DFT results

Crystal  Space group  Theory  Remark  ΔH_f [eV per atom]
hexagonal Mg7Cd  P-6m2, #187  OFR2  -  -0.03
trigonal V2CrRuN4  P3m1, #156  SevenNet-0 (machine-learned potential)  -  -0.50
tetragonal YRh2P2  P4/nmm, #129  PBEsol  -  -1.18
hexagonal MgAl2B6  P6/mmm, #191  PET-OMAD-S (machine-learned potential)  -  -0.10
hexagonal ZrAgAl  P-62m, #189  N12  -  -0.24
Cd2Zn2Se3Te  C2  HSE06  doubtful: it includes the strain energy of another functional's geometry  -0.74
SnGe3Pb6  I-4m2  TPSS  -  0.32
cubic CaPbY4O8  F-43m, #216  MACE-MPA-0 (machine-learned potential)  -  -3.21